a near-interface V_Ga for SiO2 on polar-face GaN (Ga-face GaN(0001)/SiO2, interface no. 1, 3.3 Å on the GaN side) was studied in TASK (remark: one site in one model; the same calculation in HSE06 missed its lab check), where its transition level above valence band of GaN (0/-1) equals 0.31 eV, its transition level above valence band of GaN (-1/-2) equals 1.09 eV and its transition level above valence band of GaN (-2/-3) equals 1.65 eV.

N_O near the Al2O3/GaN(0001) interface (depth 1.8 Å in a-Al2O3 from interface 2 with the N face (000-1) of GaN, site with 3 Al neighbours) was studied in TASK (remark: one site in one model; one charge is only metastable; the glass itself may hold the carrier; includes a wider rearrangement of the stack; the same calculation in HSE06 missed its lab check), where its transition level above valence band of GaN (+3/+2) equals -0.96 eV, its transition level above valence band of GaN (+2/+1) equals -0.05 eV and its transition level above valence band of GaN (+2/0) equals -0.15 eV.

Si at the Ga site near the Si3N4-on-GaN polar-face interfaces (1.5 Å into the GaN from interface 2 (N-face (000-1) GaN against Si3N4), site bonded to 4 N) was studied in HISS (remark: one site in one model; one charge is only metastable; the same calculation in HSE06 missed its lab check), where its transition level above valence band of GaN (+1/-1) equals 4.99 eV.